We ran r2SCAN+U on NiCoFeO2(BO3) [Pbam] and found that its density ρ is 5.09 g/cm³ and its E$_{compound}$ − E$_{competing}$ phases is 3 meV per atom.
When Cu1 La1 Si1 [Pmma] (spin polarization neglected) is calculated with r2SCAN meta-GGA, the density ρ is 5.93 g/cm³, the cohesive energy is 4.69 eV per atom and the DOS at the Fermi level is 0.531 per eV per atom.
We ran r2SCAN meta-GGA on diboron trioxide [Cmc2$_{1}$] and found that its density ρ is 3.11 g/cm³, its E$_{compound}$ − E$_{competing}$ phases is 30 meV per atom and its cohesive energy is 6.69 eV per atom. When B2O3 (amorphous) is measured, the density is 1812 kg/m³ (298 K). When B2O3 (phase not stated) is measured, the cohesive energy is 3145.7 kJ/mol (298 K, standard enthalpy of atomisation).
When stibnite Sb2S3 [Pnma] is calculated with r2SCAN+rVV10, the density ρ is 4.57 g/cm³, the E$_{compound}$ − E$_{competing}$ phases is -68 meV per atom and the cohesive energy is 3.28 eV per atom. When Sb2S3 (Pnma) is measured, the density is 4.6276 g/cm³ (stibnite, 298 K, X-ray diffraction) and the cohesive energy is 3.12 eV per atom (heats of formation).
When K1 Ni2 O4 [P2$_{1}$/m] is calculated with r2SCAN+U, the density ρ is 4.19 g/cm³.
We ran r2SCAN meta-GGA on Ti4FeC5 [I4/m] and found that its density ρ is 5.19 g/cm³, its E$_{compound}$ − E$_{competing}$ phases is 186 meV per atom, its cohesive energy is 6.75 eV per atom and its DOS at the Fermi level is 0.26 per eV per atom.
We ran r2SCAN+U on LuNiO3 [P21/c] and found that its density ρ is 9.10 g/cm³ and its E$_{compound}$ − E$_{competing}$ phases is -5 meV per atom.
We ran r2SCAN meta-GGA on magnesium scandium sulfide [Cmmm] and found that its density ρ is 2.88 g/cm³, its E$_{compound}$ − E$_{competing}$ phases is 121 meV per atom and its cohesive energy is 5.02 eV per atom.
We ran r2SCAN+U on Cs33 O34 Ti9 [R3] and found that its density ρ is 4.24 g/cm³ and its E$_{compound}$ − E$_{competing}$ phases is 125 meV per atom.
We ran r2SCAN meta-GGA on GeNbO4 [P1] and found that its density ρ is 4.85 g/cm³, its E$_{compound}$ − E$_{competing}$ phases is 46 meV per atom and its cohesive energy is 5.93 eV per atom.
We ran r2SCAN+U on Al1 O5 Ru1 V1 [P2/c] and found that its density ρ is 5.60 g/cm³ and its E$_{compound}$ − E$_{competing}$ phases is 44 meV per atom.
We ran r2SCAN+rVV10 on Bi1 Co2 Se5 Y1 [P1] and found that its density ρ is 6.25 g/cm³, its E$_{compound}$ − E$_{competing}$ phases is 71 meV per atom and its cohesive energy is 4.17 eV per atom.
When Al1 Sc2 Ti1 [Cmcm] is calculated with r2SCAN meta-GGA, the density ρ is 3.39 g/cm³, the E$_{compound}$ − E$_{competing}$ phases is 43 meV per atom, the cohesive energy is 4.34 eV per atom and the DOS at the Fermi level is 0.71 per eV per atom.
We ran vdW-DF3-opt2 on LiSr2BiTe [P4/nmm] and found that its density ρ is 5.38 g/cm³.
We ran r2SCAN meta-GGA on Cd1 Ho1 Li1 P2 [P4/nmm] and found that its density ρ is 5.67 g/cm³, its E$_{compound}$ − E$_{competing}$ phases is 160 meV per atom and its DOS at the Fermi level is 0.01 per eV per atom.
When TaMn3C [Pm-3m] is calculated with r2SCAN meta-GGA, the density ρ is 10.41 g/cm³, the E$_{compound}$ − E$_{competing}$ phases is 295 meV per atom, the cohesive energy is 5.03 eV per atom and the DOS at the Fermi level is 0.52 per eV per atom.